DFT results

According to r2SCAN+rVV10, tetragonal Ag₂AlBS₄ (I4̄, no. 82) has a heat of formation of -0.61 eV/atom.
At the r2SCAN+rVV10 level, tetragonal RbLi₂PTe₄ (I4̄2m, no. 121) shows a heat of formation of -0.65 eV/atom.
At the r2SCAN+rVV10 level, SrCu3As2 (P-3m1) shows a heat of formation of -0.45 eV/atom.
According to r2SCAN, orthorhombic Pd₅Ga₂ (Pnma, no. 62) (no spin) has a heat of formation of -0.56 eV/atom.